Computed values

| Formula | System | Method | Remark | C_Q (e²qQ/h) of ¹¹⁵In [MHz] |
|---|---|---|---|---|
| amorphous In-Ga-O with In:Ga = 2:1 | In atom (bonded to 6 O; 3.53 Å from the defect) at an O vacancy holding one H (charge +1; as H on metal; the missing O was bonded to 2 In and 1 Ga; nearest metals Ga at 1.9 Å, In at 2.1 Å, In at 2.7 Å, In at 3.3 Å and In at 3.5 Å) | HSE06 on r²SCAN geometries | such values missed their lab check, which had only other elements; a learned potential made the glass | 107 |